Simulation summary

PBEsol on HSE06 geometries predicts that a Ti dopant on a Mg site next to an Al dopant on a Mg site in MgO (charge +1, spin 1, about C2v symmetry, nucleus: Ti with 6 O at 2.14 to 2.17 Å, part of the defect and with the most spin) (remark: transition-metal guests' couplings missed their lab check; the orbital term is left out, and may be large) has an axial component of the ⁴⁷Ti hyperfine tensor, (A∥ − a_iso)/2 of -5.95 MHz.
HSE predicts that the H interstitial next to a Ti dopant on a Hf site in ferroelectric orthorhombic HfO2 (charge -3, spin 1, about C1 symmetry, nucleus: Ti with 7 O at 2.18 to 2.41 Å, part of the defect and with the most spin) (remark: transition-metal guests' couplings missed their lab check; the electron may be partly the host's own; the orbital term is left out, and may be large) has an axial component of the ⁴⁷Ti hyperfine tensor, (A∥ − a_iso)/2 of -2.04 MHz.
DD-PBE0 on HSE06 geometries gives a Ti dopant on an Al site next to a Ge dopant on an Al site in AlN (charge +1, spin 1/2, about Cs symmetry, nucleus: Ti with 4 N at 1.95 to 2.11 Å, part of the defect and with the most spin) (remark: transition-metal guests' couplings missed their lab check; the orbital term is left out, and may be large) an axial component of the ⁴⁷Ti hyperfine tensor, (A∥ − a_iso)/2 of 15.5 MHz.
DD-PBE0 on HSE06 geometries predicts that a Tc dopant on a Ti site in rutile TiO2 (P4_2/mnm) (charge -2, spin 3/2, about Cs symmetry, nucleus: Ti with 6 O at 1.87 to 2.02 Å, 3.56 Å from the atom with the most spin) (remark: hardly checked against measurements for such a metal; this charge is never the stable one; the orbital term is left out, and may be large) has an axial component of the ⁴⁷Ti hyperfine tensor, (A∥ − a_iso)/2 of -0.61 MHz.